Task: estimate the r²SCAN+U result for Eu2O4V (space group C2/m).
Answer: absorption cross section per unit volume of a small sphere in water from 400 to 700 nm 2.0 μm²/μm³ and absorption cross section per unit volume of a small sphere in water from 700 to 1350 nm 14 μm²/μm³